DFT results

| Formula | System | Method | Minimum bond distance r_min(Ru–Ru) [Å] | Longest Ru–Ru bond length [Å] | Length of the Ru-C bond to the adsorbed species [Å] |
|---|---|---|---|---|---|
| O-precovered Ru(0001) (0.25 ML, hcp sites, 2×2) | surface Ru atom (bonded to 9 Ru, and to C of the adsorbate; 1.2 Å below the adsorbate-free surface's top heavy atom) beside intact adsorbed CF3, adsorbed at an areal density of 0.99/nm² | r²SCAN+rVV10 | 2.59 | 2.71 | 2.12 |